Simulation summary

With harmonic transition-state theory on r2SCAN+rVV10//rev-vdW-DF2, we obtain for the reaction RuOF4* + B* → RuOF3* + BF* on Ru(0001) (remark: the same calculation in rev-vdW-DF2 missed its lab check on barriers; a lower path, on which other bonds change too, may exist) a log10 of the forward rate constant in s⁻¹ at 200 °C, per site at unit coverages of 1.1, a log10 of the forward rate constant in s⁻¹ at 300 °C, per site at unit coverages of 3.2, a log10 of the forward rate constant in s⁻¹ at 400 °C, per site at unit coverages of 4.7 and a log₁₀(k_−1/s⁻¹), reverse step, per site with θ = 1 for each reacting adsorbate, T = 300 °C of -12.0. Calculations on the decomposition step of surface-bound cyclic CCCHCHCHCH to cyclic CCCCHCHCH plus adsorbed H on Rh(211) with harmonic transition-state theory on r2SCAN+rVV10//rev-vdW-DF2 (remark: the same calculation in rev-vdW-DF2 missed its lab check on barriers; the slab's lower magnetic state isn't used) yield a log10 of the forward rate constant in s⁻¹ at 200 °C of 5.1, a log10 of the forward rate constant in s⁻¹ at 300 °C of 6.6, a log10 of the forward rate constant in s⁻¹ at 400 °C of 7.6 and a log₁₀(k_−1/s⁻¹), reverse step, per site with θ = 1 for each reacting adsorbate, T = 300 °C of 6.9. Calculations on the bond scission of adsorbed MoHOCl₂ that gives MoOCl₂* and H* on molybdenum (110) with harmonic transition-state theory on RPBE//rev-vdW-DF2 (remark: a pose with a barely broken bond is lower; only an estimate, as no saddle converged) yield a log10 of the forward rate constant in s⁻¹ at 200 °C of 12.8, a log10 of the forward rate constant in s⁻¹ at 300 °C of 12.9 and a log10 of the forward rate constant in s⁻¹ at 400 °C of 13.0. With harmonic transition-state theory on r2SCAN+rVV10//rev-vdW-DF2, we obtain for the reaction Ir(CH2CHCHCH2)(Cp)* → Ir(cyclo[CCHCHCHCH])(CH2CHCHCH2)* + H* on Ir(111) (remark: the same calculation in rev-vdW-DF2 missed its lab check on barriers) a log10 of the forward rate constant in s⁻¹ at 200 °C of 10.7, a log10 of the forward rate constant in s⁻¹ at 300 °C of 11.3, a log10 of the forward rate constant in s⁻¹ at 400 °C of 11.7, a log₁₀(k_−1/s⁻¹), reverse step, per site with θ = 1 for each reacting adsorbate, T = 300 °C of -20.1 and a log10 of the reactive uptake coefficient per gas-surface collision at T = 300 °C of 0.0. Calculations on splitting of Al(C₂H₅)₂F* into Al(C₂H₅)F* and C₂H₅* on Al-terminated γ-TiAl(110) with harmonic transition-state theory on r2SCAN+rVV10//rev-vdW-DF2 (remark: the same calculation in rev-vdW-DF2 missed its lab check on barriers; the slab's lower magnetic state isn't used) yield a log10 of the forward rate constant in s⁻¹ at 200 °C of 11.8, a log10 of the forward rate constant in s⁻¹ at 300 °C of 12.0, a log10 of the forward rate constant in s⁻¹ at 400 °C of 12.1, a log₁₀(k_−1/s⁻¹), reverse step, per site with θ = 1 for each reacting adsorbate, T = 300 °C of 11.8 and a log10 of the reactive uptake coefficient per gas-surface collision at T = 300 °C of 0.0. With harmonic transition-state theory on optB88-vdW//rev-vdW-DF2, we obtain for CH₃OH(a) → CH₃O(a) + H(a) on the Si-terminated (111) face of CoSi₂ (remark: the same calculation in rev-vdW-DF2 missed its lab check on barriers) a log10 of the forward rate constant in s⁻¹ at 200 °C of 10.6, a log10 of the forward rate constant in s⁻¹ at 300 °C of 10.9, a log10 of the forward rate constant in s⁻¹ at 400 °C of 11.1, a log₁₀(k_−1/s⁻¹), reverse step, per site with θ = 1 for each reacting adsorbate, T = 300 °C of 3.9 and a log10 of the reactive uptake coefficient per gas-surface collision at T = 300 °C of -0.8. With harmonic transition-state theory on r2SCAN+rVV10//rev-vdW-DF2, we obtain for the reaction Ti(CH3)2Cp2* → Ti(CH3)Cp2* + CH3* on Si-terminated C54-TiSi2(111) (remark: the same calculation in rev-vdW-DF2 missed its lab check on barriers; the barrier may be too low, as DFT didn't follow the whole path) a log10 of the forward rate constant in s⁻¹ at 200 °C of 11.5, a log10 of the forward rate constant in s⁻¹ at 300 °C of 11.7, a log10 of the forward rate constant in s⁻¹ at 400 °C of 11.8, a log₁₀(k_−1/s⁻¹), reverse step, per site with θ = 1 for each reacting adsorbate, T = 300 °C of 4.7 and a log10 of the reactive uptake coefficient per gas-surface collision at T = 300 °C of -0.2.